Computed values

* Ti$_4$RhCo$_3$ [P4/mmm]: WC magnetic moment 0.35 μB/atom
* CoAgAu$_5$ [R3m]: r2SCAN magnetic moment 0.28 μB/atom
* CoAg [R-3m], spins alternating (11-20) planes: LDA magnetic moment 0.00 μB/atom
* L12 Fe$_3$Ga, +1.5% uniaxial strain along [111], other dimensions held: PBEsol+SOC magnetic moment 1.73 μB/atom